DFT results

Nb5 Si3 (space group Fmmm, no. 69), Y on the Nb site (YNb) (site 3 of 3), substitution level 1/20; HSE (remark: doubtful: it includes the strain energy of another functional's geometry); ΔE_sub 0.96 eV
V2MoSi (space group Ama2); HSE; density of states N(E) averaged over approximately EF ± 0.4 eV 0.496 states/eV per atom
Al2 C3 Hf8 N3 (space group P-3m1, no. 164), neutral Hf vacancy defect (VHf) (next to 3 C), relative to the pure elements, supercell of 48 atoms; GGA-PBEsol; energy of formation 5.64 eV
F6 Mg2 Sr1 (space group P-31m, no. 162); r²SCAN; electron effective mass m* 0.54 mₑ
Cu1 Ge1 Ti1 (space group Pnma, no. 62); r²SCAN; atomic volume 14.4 Å³ per atom
Se3 Zr1, Sb on the Se site (SbSe) (3-fold site) in a sheet, 4.17% Sb substitution; GGA-PBEsol (remark: doubtful: the cells may differ in a second way, such as a distortion that only some of them made, so their differences needn't come from the stated change); work function Φ 4.83 eV
WReS2Se2 (space group Cm), sheet, 1 layer; r²SCAN+rVV10; computed bandgap 0.00 eV
Nb5W2Mo5 (space group C2/m), Ta substituting for Nb (next to 6 Mo, 6 Nb and 2 W), 1 in 15; rev-vdW-DF2; density of states N(E) averaged over approximately EF ± 0.4 eV 0.608 states/eV per atom
Ni2 Si3 Ti1 (space group I4/mmm, no. 139), Pd on the Ni site (PdNi) (5-fold site), substitution level 1/16; HSE; ΔE_sub 0.77 eV
Cu1 Sb2 Y1 (space group P4/nmm, no. 129); TASK; density of states N(E) averaged over approximately EF ± 0.2 eV 0.271 states/eV per atom
Al12 W1 (space group Im-3, no. 204), Na on the Al site (NaAl), substitution level 1/24; rev-vdW-DF2 (remark: doubtful: it includes the strain energy of another functional's geometry); ΔE_sub 1.66 eV
SnGe2 (space group I41/amd), (001) surface, 13.5 Å film, hydrogen-capped; PET-MAD-S 1.6 (machine-learned potential); surface formation energy with respect to the bulk and H2 molecules 0.601 J/m^2
LaSc2Ga2 (space group I4/mmm), (100) surface, 8.8 Å film; LDA; density of states N(E) averaged over approximately EF ± 0.2 eV 1.213 states/eV per atom
VIr3 (space group Pm-3m), Au substituting for V, 1 in 8; PET-OMat-S (machine-learned potential); ΔE_sub 3.21 eV
Hf3 Pd4 Ti4 Zr1 (space group I4mm, no. 107); r²SCAN; atomic volume 17.7 Å³ per atom
Hg1 S2 Te3 Zn4 (11-20) (space group R3m, no. 160), 8.3 Å thick layer; r²SCAN+rVV10; EA 3.74 eV